With r2SCAN+rVV10 with HSE06 band edges, we obtain for a film of NaF(100) on AgGaSe₂(110) a VBM of the film relative to the substrate of -3.85 eV and a CBM of the film relative to the substrate of 3.60 eV.

With r2SCAN+rVV10 with HSE06 band edges, we obtain for AlInN₂(010) [wurtzite (10-10)] with a Pd₇Se₄(100) overlayer (remark: this method failed a lab check: a barrier's change between two metals on one substrate) a Schottky barrier Φn of 0.911 eV and a Schottky barrier Φp of 1.60 eV.

Calculations on Dy on Ga₂AsP(110) with r²SCAN yield an interface energy of -2.95 J m⁻².

Calculations on the ZnO(112̄0)/CdP₂(100) interface with r2SCAN+rVV10 yield an interfacial work of separation of 0.892 J m⁻², a minimum atom–atom distance between film and substrate of 2.33 Å and an interface dipole potential step ΔV of 0.324 eV.

Calculations on ZnF₂(100) with a K(110) overlayer with r2SCAN+rVV10 with HSE06 band edges (remark: this method failed a lab check: a barrier's change between two metals on one substrate) yield a Schottky barrier Φn of 0.370 eV and a Schottky barrier Φp of 5.78 eV.

Calculations on Y on BAs(001) with r2SCAN with HSE06 band edges (remark: this method failed a lab check: a barrier's change between two contacts on one III–V crystal; this method failed a lab check: a barrier's change between two nitrides or other such compounds on Si or Ge) yield a Schottky barrier Φn of 1.10 eV and a Schottky barrier Φp of 0.657 eV.

Calculations on the GaSb(110)/SrCaSi(100) interface with r2SCAN+rVV10 yield an interfacial work of separation of 1.21 J m⁻², a minimum atom–atom distance between film and substrate of 2.33 Å and an interface dipole potential step ΔV of 2.62 eV.

Calculations on a Ta(110)/TiO₂(101) (anatase structure) stack with r2SCAN+rVV10 yield a separation between the metal and substrate slabs of 1.47 Å.

With r2SCAN+rVV10 with HSE06 band edges, we obtain for F-43m ZnSe(110) on P-4m2 Ga2AsP(100) [zincblende (110)] a VBM of the film relative to the substrate of -0.820 eV and a CBM of the film relative to the substrate of -0.238 eV.

With r2SCAN+rVV10, we obtain for the SrF₂(111)/SnSe(100) (Pnma) interface an interfacial work of separation of 0.270 J m⁻², a minimum atom–atom distance between film and substrate of 2.78 Å and an interface dipole potential step ΔV of -0.147 eV.

Calculations on a PtTeS/WS₂ van der Waals heterostructure with r2SCAN+rVV10 with HSE06 band edges (remark: this method failed a lab check: barrier for holes) yield a VBM of the bottom layer relative to the top layer of 0.600 eV.

With r2SCAN+rVV10, we obtain for the BaMoO₃(100)/NaCl(100) interface (remark: this method failed a lab check: work of separation) an interfacial work of separation of 1.24 J m⁻².

Calculations on W(110) on MgO(001) (rock salt structure) with r2SCAN+rVV10 yield a separation between the metal and substrate slabs of 2.53 Å.

Calculations on a film of SrF₂(110) on CoF₂(100) with r2SCAN+rVV10 with HSE06 band edges yield a VBM of the film relative to the substrate of -2.18 eV and a CBM of the film relative to the substrate of 1.92 eV.

Calculations on Mn₄Co₅Al (P4/mmm, #123) with r²SCAN yield a magnetic moment of 0.00 μ_B/atom.

With r2SCAN+rVV10 with HSE06 band edges, we obtain for P-3m1 La2O3(0001) on P-3m1 CaMg2As2(0001) a VBM of the film relative to the substrate of -2.88 eV and a CBM of the film relative to the substrate of 0.551 eV.